First-principles data

Ba2OsAlO6 in Fm-3m / DFT-r2SCAN (remark: not the ground state) / bulk modulus B: 180 GPa
Cr2OTeCl2 in Pmm2 / r2SCAN+rVV10 / calculated band gap Eg: 0.00 eV
hcp Li in P63/mmc / SevenNet-l3i5 (machine-learned potential) / lowest optical phonon frequency at Γ (imaginary shown as negative): 92.16 cm^-1
Ni5AgIn6 in Pmmm, +4.5% shear strain between [100] and [010] / DFT-PBE / mean nearest-neighbour distance: 2.634 Å / minimum first-shell distance around Ni: 2.601 Å / distance from Ni to its farthest first-shell neighbor: 2.828 Å